Simulation summary

the reaction cyclo[C(C(CH2)(CH3))CHCHC(CH2)CHCH]* + O* → cyclo[C(C(CH)(CH3))CHCHC(CH2)CHCH]* + OH* on Ru(0001) by rev-vdW-DF2 => C-H distance in the transition state (breaking bond) 1.45 Å, H-O distance in the transition state (forming bond) 1.28 Å, magnitude of the transition state's imaginary frequency (rigid slab) 1615 cm-1, net Bader charge on the adsorbate in the transition state -1.47 e, zero-point correction to the forward barrier -0.13 eV